DFT results

Crystal & Symmetry & Case & Functional & Remark & Result \\
\hline
Cu & Fm-3m & F_Cu–F_Cu defect pair, 108-site supercell, 2.45 Å apart, on lattice sites 2.53 Å apart, sharing no host neighbours & PBEsol on rescaled r2SCAN geometries & the same calculation in r2SCAN missed its lab check on indium's pairs in Cu and Ag & binding energy of the complex (positive if association is favoured) 0.530 eV \\
Al & Fm-3m & interstitial N paired with Mn substituting for Al, 108-site supercell & PBEsol on rescaled r2SCAN geometries & not checked against measurements; takes r2SCAN's k-mesh correction, which is too large for this functional; may not be converged with the k-mesh & binding energy E_b in the most energetically favorable arrangement identified (positive values indicate attraction) 0.080 eV \\
Cs adatom on a free-standing 1H-WS2 monolayer with a V_S2 column vacancy (top and bottom S of the same column missing) & - & - & rev-vdW-DF2 on r2SCAN+rVV10 geometries & the same calculation in r2SCAN+rVV10 missed its lab check & adsorption energy at the most stable site, relative to the isolated atom (positive = bound) 2.58 eV; energy of the transition state for crossing the sheet, with the free atom as zero 7.83 eV; energy at the most stable site relative to an adatom on the pristine sheet -1.20 eV; transition-state energy of through-layer migration, adatom on the pristine layer as reference 9.22 eV \\
one Ti atom on free-standing graphene with a single C vacancy, at 4% biaxial tension & - & - & rev-vdW-DF2 on r2SCAN+rVV10 geometries & the same calculation in r2SCAN+rVV10 missed its lab check & adsorption energy at the most stable site, relative to the isolated atom (positive = bound) 9.23 eV; energy at the most stable site relative to an adatom on the pristine sheet -7.05 eV \\